DFT results

Crystal  Symmetry  Case  Theory  Remark  Result
first transition state in the aqueous cleavage of the Si-O bond of Si(OH)2F-OSiH3 (a cluster model of SiO2) by water (helped by acetic acid)  -  3 further explicit waters, etchant at 1 mol/L, associative path; at this point: Si-O forms  B3LYP-D4/C-PCM  -  Si–O_LG distance (LG: leaving group) 1.652 Å; magnitude of the imaginary frequency ν‡ 138 cm⁻¹; interatomic distance r(Si-O) for the developing bond 2.292 Å; ∠(incoming group···central atom–leaving group) 83 deg
free-standing (111) slab of monoclinic (P21/c) Hf0.5Zr0.5O2 with 8 cation layers  -  plane-by-plane Hf/Zr ordering, uncovered surfaces  r²SCAN+rVV10  not checked against measurements  cation interlayer distance d_1,2, counted from the surface and averaged over the two sides of the slab 2.819 Å; cation interlayer distance d_2,3, counted from the surface and averaged over the two sides of the slab 2.830 Å; cation interlayer distance d_3,4, counted from the surface and averaged over the two sides of the slab 2.829 Å; cation interlayer distance d_4,5, counted from the surface and averaged over the two sides of the slab 2.828 Å
polar orthorhombic (Pca21) ZrO2 with Al on 3.12% of the cation sites and F on 1.56% of the anion sites  -  stress-free, one quasi-random Zr31AlO63F cell, lowest unconstrained path found for polarization reversal in 32 formula units  HSE06 on r²SCAN+rVV10 geometries  -  computed Eg (at the transition state) 5.73 eV
a-HfO2 with an OH site density of 6.7 sites/nm²  -  reaction [C2H5S]* + HfCl4 → Cl* + [C2H5S]HfCl3 at a full inhibitor layer of ethanethiol (bound by EtSH + OH* → C2H5S* + H2O; 3.3 per nm²), less one molecule per cell,, cell footprint 1.19 nm², gas pressure set to 10 Pa  transition-state theory on optB88-vdW//r²SCAN+rVV10  not checked against measurements; from a constrained structure, not a true saddle; in the adsorbed product the ligand only bridges to the surface; one patch of a glass that a learned potential made; the true top may be higher; with estimated vibrations  log10 of the back-reaction rate constant in s⁻¹ at 250 °C 7.8
P substituting for Cu at the (211) twin boundary in θ-CuAl2  -  1.36 solutes per nm² of boundary  RPBE  not checked against measurements; may include another fault beside the boundary  segregation energy from the same sort of site in bulk CuAl2 (negative if bound) at the most stable site -0.21 eV
amorphous In-Ga-Zn oxide (In:Ga:Zn = 4:1:1)  -  In atom (neighbours O at 2.09, 2.14, 2.23, 2.28 and 2.29 Å; H at 2.02 Å; nearest metal Zn at 3.14 Å; 2.02 Å from the defect) at an O vacancy holding one H (charge +1; as H on metal; the missing O was bonded to 3 In and 1 Ga; nearest metals In at 2.2 Å, In at 2.2 Å, In at 2.3 Å, Ga at 2.4 Å and In at 3.1 Å)  HSE06 ΔSCF on r²SCAN geometries  not checked against measurements; a learned potential made the glass; without the cell's charged background, about 0.2 eV higher per unit of positive charge  In 3d BE shift vs. mean In BE of the defect-free film 0.13 eV
the reaction Ru(CH2CHCHCH2)(PhEt)* → Ru(CH2CHCHCH2)* + PhEt* on Ru(0001) precovered with 7.5 H per nm²  -  1.59 nm² cell, PhEt: ethylbenzene  rev-vdW-DF2  the barrier may be far too high, as the path may not begin at the reactant's lowest pose  transition-state Ru–C bond length for the bond being broken 2.54 Å; ν‡ (magnitude of the imaginary frequency, fixed slab) 98 cm⁻¹; net charge on the adsorbate at the saddle point (Bader partitioning) -0.29 e; ZPVE correction to the forward barrier height -0.02 eV
formation of Ti(N(CH3)2)2Cl* and AlCl3* from Ti(N(CH3)2)2Cl2* and AlCl2* on the Al termination of γ-TiAl(110)  -  -  optB88-vdW//rev-vdW-DF2  this method puts whole depositions too far uphill  surface reaction energy ΔE, each adsorbate in its own cell 0.08 eV
wet-etch step in which aqueous OH⁻ breaks the SiF-Si bond at a Si(111)-like corner of the H-capped Si10 cage  -  with 3 extra explicit water molecules and 1 M etchant, via an associative route  LC-ωPBE-D3(BJ)/SMD//B3LYP-D4  this method missed its lab check  free energy of the pre-reaction complex with respect to the isolated reactants at 25 °C 34.1 kJ mol⁻¹; first transition-state free energy referenced to the reactants at infinite separation (silicon–oxygen bond formation, 25 °C) 54.7 kJ mol⁻¹; ΔG of the first intermediate (adduct) vs. separated reactants at 25 °C -7.7 kJ mol⁻¹; Gibbs free energy of the second intermediate (bond cleaved, new group on the central atom) relative to the separated reactants at 25 °C 19.4 kJ mol⁻¹; Gibbs free energy of TS3 (H transfer) relative to the separated reactants at 25 °C 33.2 kJ mol⁻¹; G(product complex) − G(separated reactants) at 25 °C -72.3 kJ mol⁻¹
Mo(N(CH3)2)4 adsorbed on Mo(110) precovered with 9.1 O per nm²  -  1.75 nm² cell  optB88-vdW//rev-vdW-DF2  the same calculation in rev-vdW-DF2 missed its lab check on clean surfaces  energy of adsorption (negative = exothermic) -3.42 eV
alpha-titanium  #194  Pt(Ti)  DFT-r2SCAN  the same calculation in PBEsol missed its lab check  lowest eigenvalue of the elastic dipole tensor (positive for lattice expansion) -3.7 eV; P2, elastic dipole tensor eigenvalue with P1 ≤ P2 ≤ P3 (positive for expansion) -3.7 eV; largest principal value of the elastic dipole tensor (positive for lattice expansion) -3.4 eV
gaseous Cu(iPr-amd)  -  iPr-amd: N,N'-diisopropylacetamidinate  ωB97M-V//PBE0-D3(BJ)  -  spin multiplicity of the ground state 1
amorphous MoO3 with 4.1 OH per nm² (a model of molybdenum's native oxide)  -  reaction O-H* + HfCl4 → O-HfCl3* + HCl at a full inhibitor layer of aniline (bound by aniline + OH* → C6H6N* + H2O; 2.7 per nm²), less one molecule per cell,, 1.46 nm² cell, gas at 10 Pa  transition-state theory on r²SCAN+rVV10  not checked against measurements; from a constrained structure, not a true saddle; one patch of a glass that a learned potential made; with estimated vibrations  Arrhenius activation energy at 250 °C, relative to the adsorbed state 0.54 eV; log10 of the first-order pre-exponential factor for reaction of the adsorbed species in s⁻¹ at 250 °C 13.1; decadic logarithm of the rate coefficient in s⁻¹ for reaction out of the adsorbed state at 250 °C 7.9; log10 of the reaction probability at 250 °C 0.0
zinc- and zirconium-codoped wurtzite AlN, with 4.17% and 4.17% of cation sites occupied, respectively  -  zero stress, one Al44Zn2Zr2N48 special quasirandom structure (SQS)  DFT (LDA)  the same calculation in r2SCAN+rVV10 missed its lab check  kt^2 9.4 %
polar Pca2₁ HfO2 containing Al on 12.5% of cation sites together with compensating O-site vacancies on 3.12% of O sites  -  film orientation (111), biaxial strain -2%, alloy model: one Hf28Al4O62 SQS, domain state: single, tensor axes: 1 = long axis, 3 = P direction from the fluorite reference  r²SCAN+rVV10  a more distorted form of the stress-free polar phase is lower  frozen-ion piezoelectric constant e33 0.52 C/m²; internal-strain contribution to the piezoelectric constant e33 -3.67 C/m²; C33 (clamped-ion) 478 GPa
β-Si3N4(0001) (6.0 NH2/nm², 6.0 NH/nm²)  -  C atom (in C3H12HfN3; bonded to 2 H, N and C) of the adsorbed product of the step N-Hf(NH2)(NEtMe)2* + NH3 → N-Hf(NH2)2(NEtMe)* + HNEtMe (earlier: Hf(NEtMe)4 binds at N-H and loses NEtMe as HNEtMe, then NH3 replaces the grafted group's NEtMe with NH2, releasing HNEtMe), adsorbed at an areal density of 0.67/nm²  PBEsol ΔSCF on r²SCAN+rVV10 geometries  its lab check passed, but had no case like this; the product may have lower forms  C 1s core-electron binding energy (CEBE) from the adsorbate-free substrate's vacuum level on a scale anchored to one measured line 289.50 eV
atomic H adsorbed on fluorinated rutile TiO2(110), with 5.2 terminal F and 5.2 bridging F per nm²  -  areal density of adsorbates: 0.87 nm⁻²  r²SCAN+rVV10  a self-trapped state could be lower; the gap nearly closes, so it's sensitive to the cell and method; the surface is metastable, as it has a lower form  sum of the net atomic Bader charges over the adsorbate 0.75 e; vacuum level shift ΔE_vac due to adsorption -0.44 eV; absolute value of the Hirshfeld magnetic moment on the adsorbate 0.00 Bohr magnetons
silicon (100)-(2×1) with a single hydrogen on each dimer atom  -  etch step (*Ge)2(*SiH)SiH + H(g) → (*Ge)2SiH2 + *SiH• (H• breaking the Si-Si dimer bond; Ge in place of two of the site's Si neighbours), simulation cell with a 1.18 nm² cross-section parallel to the surface  r²SCAN+rVV10  not checked against measurements  reaction energy referenced to the separated reactants -1.32 eV
gallium mononitride  -  nearest-neighbor N(i)–B(Ga) pair, charge +2, spin 1/2, about Cs symmetry, nucleus: Ga with 4 N at 1.91 to 2.00 Å, 2.78 Å from the atom with the most spin, mean of 4 alike  r²SCAN on HSE06 geometries  -  ⁶⁹Ga nuclear quadrupole coupling eQV_zz/h 30.6 MHz; ∫(ρ↑ − ρ↓) dV over the atom's Voronoi cell 0.022 electrons
4H-SiC  P63mc  Se on C's site, on the hexagonal site of C, net spin 0 μB at charge +2 and 1 μB at charge +1  DFT-r2SCAN  from an extrapolated curve; such values missed their lab check  Franck–Condon relaxation energy in charge state +1 after a vertical transition from charge state +2 0.42 eV; dimensionless Huang–Rhys coupling constant S for the defect relaxing in charge state +1 from its charge +2 geometry 9.2
wz-AlN with a cation-site Sb concentration of 4.17%  -  zero stress, one Al46Sb2N48 special quasirandom structure (SQS)  DFT (LDA)  not checked against measurements  unit-cell parameter a 3.103 Å; lattice constant c 5.014 Å
amorphous InGaZnO4 (cooled at 3 K/ps)  -  Zn atom (bonded to 5 O; 3.52 Å from the defect) at interstitial H (charge -1; as a hydroxyl; nearest metals Ga at 2.4 Å, Ga at 2.5 Å, Zn at 2.5 Å, Ga at 2.6 Å and In at 2.7 Å)  DFT-r2SCAN  not checked against measurements; a learned potential made the glass; metals trap two of the electrons, and in HSE06 such forms are almost never as stable as charge +1; includes a lasting rearrangement of the glass; without the cell's charged background, about 0.2 eV higher per unit of positive charge; with the core hole its sign may differ  initial-state Zn 1s core-level shift (CLS) from the mean Zn binding energy in the defect-free film -0.01 eV; initial-state Zn 1s core-level binding energy shift relative to the same atom in the defect-free structure -0.19 eV
SrAg5  #191  no grain boundaries, completely diffuse surface scattering, orientation average  RPBE + a Boltzmann size-effect model  not checked against measurements; its bulk resistivity comes from a calculation that missed its lab check  electrical resistivity at T = 295 K for a square cross-section interconnect line with 5 nm width 36.9 μΩ·cm; electrical resistivity at T = 295 K for a square cross-section interconnect line with 10 nm width 23.1 μΩ·cm; electrical resistivity at T = 295 K for a square cross-section interconnect line with 20 nm width 16.0 μΩ·cm; electrical resistivity at T = 295 K for a square cross-section interconnect line with 50 nm width 11.7 μΩ·cm
Cu(100), with half a layer of Cl in fourfold hollows (c(2×2))  -  reaction SiMe3(NMe2) → C5H14NSi* + H* (by C-H scission, with the H going to the surface's Cl; SiMe3(NMe2) = (dimethylamino)trimethylsilane), cell footprint 1.01 nm², gas pressure set to 10 Pa  transition-state theory on optB88-vdW//r²SCAN+rVV10  r2SCAN+rVV10 missed its lab check on sticking probabilities; with estimated vibrations  decadic logarithm of the rate coefficient in s⁻¹ for reaction out of the adsorbed state at 250 °C -5.8
gaseous MoO2F2  -  N2 bath gas at 100 Pa, reactant at 10 Pa  unimolecular rate theory on ωB97M(2)//PBE0-D3(BJ)  the same calculation in ωB97M-V missed its lab check on main-group rates  log10 of an upper bound on the summed rates of all one-step unimolecular decomposition channels in s⁻¹ at 100 °C -58.7; log10 of an upper bound on the summed rates of all one-step unimolecular decomposition channels in s⁻¹ at 200 °C -42.9; log10 of an upper bound on the summed rates of all one-step unimolecular decomposition channels in s⁻¹ at 300 °C -32.7; log10 of an upper bound on the summed rates of all one-step unimolecular decomposition channels in s⁻¹ at 400 °C -25.7
a-WO3 with 4.1 OH/nm² (W native oxide model)  -  reaction O-H* + Hf(NEtMe)4 → O-Hf(NEtMe)3* + HNEtMe (Hf(NEtMe)4 = tetrakis(ethylmethylamido)hafnium), cell footprint 1.46 nm², gas pressure set to 10 Pa  transition-state theory on optB88-vdW//r²SCAN+rVV10  r2SCAN+rVV10 missed its lab check on sticking probabilities; an upper limit; no saddle was found; one patch of a glass that a learned potential made  log10 of the reaction probability at 250 °C 0.0
AlN(10-10) slab with each top Al terminated by a single NH2 and each top N by a single H  -  N atom (in C2H7AlN; bonded to 2 H and Al; accepting 2 H bonds from N, donating an H bond to N) of the adsorbed product of the step N-AlEt2* + NH3 → N-AlEt(NH2)* + C2H6 (earlier: AlEt3 monomer binds at N-H and loses Et as C2H6), adsorbed at an areal density of 1.08/nm²  r²SCAN+rVV10  the product may have lower forms  min. N-H bond distance 1.01 Å; longest N-H bond distance 1.02 Å; bond distance R(N–Al) 1.84 Å; min. accepted H-bond length (H···A, donor N) 2.10 Å; d(H···N) of the donated H-bond 2.23 Å; height above the topmost non-hydrogen atom of the adsorbate-free surface 0.9 Å
HN(CH3)2(a) → N(CH3)2(a) + H(a) on the Al-terminated (100) face of RuAl  -  -  rev-vdW-DF2  not checked against measurements  surface reaction energy ΔE, each adsorbate in its own cell -0.11 eV
amorphous ternary oxide containing indium and gallium in a mole ratio of 3 to 1  -  O atom (bonded to 2 In and 1 Ga; 3.18 Å from the defect) at interstitial H (charge -1; as H on metal; nearest metals In at 1.7 Å, Ga at 2.3 Å, In at 3.0 Å, Ga at 3.2 Å and Ga at 3.2 Å)  HSE06 on r²SCAN geometries  such values missed their lab check; a learned potential made the glass; the structure isn't a minimum in HSE06; usually not the lowest form at this charge; includes a lasting rearrangement of the glass  ¹⁷O quadrupolar coupling constant C_Q 3.12 MHz
single gas-phase pair of neutral Al and Cr atoms  -  lowest-energy electronic solution found, interaction potential in units of the bare nucleus–nucleus Coulomb energy  scalar-relativistic r²SCAN  not checked against measurements  screening function of the repulsive pair potential at 0.45 Å 0.0895; screening function of the repulsive pair potential at 0.5 Å 0.0734; screening function of the repulsive pair potential at 0.6 Å 0.0519; screening function of the repulsive pair potential at 0.7 Å 0.0386; screening function of the repulsive pair potential at 0.8 Å 0.0289; screening function of the repulsive pair potential at 0.9 Å 0.0208
TiCpCl3 adsorbed on Si-terminated TiSi(210) (axes b < c < a)  -  -  detailed balance with unit sticking on r²SCAN+rVV10//rev-vdW-DF2  the same calculation in rev-vdW-DF2 missed its lab check on binding energies  log10 of the desorption rate constant in s⁻¹ at 200 °C -3.1; log10 of the desorption rate constant in s⁻¹ at 300 °C 0.6; log10 of the desorption rate constant in s⁻¹ at 400 °C 3.1
nickel disilicide  #225  P(Si)  RPBE  not checked against measurements  diagonal component of the isotropic elastic dipole tensor, P11 = P22 = P33 (positive for lattice expansion) 1.2 eV